DFT results

Within band alignment (HSE06, as a correction to r²SCAN+rVV10), a (110)-oriented MgZn₃Te₄ surface [I4̄2m] (against: ZnTe) is found to have a barrier for electrons from ZnTe by HSE06 of -0.07 eV, a barrier for holes from ZnTe by HSE06 of 0.20 eV and a limiting barrier from ZnTe by HSE06 of -0.07 eV.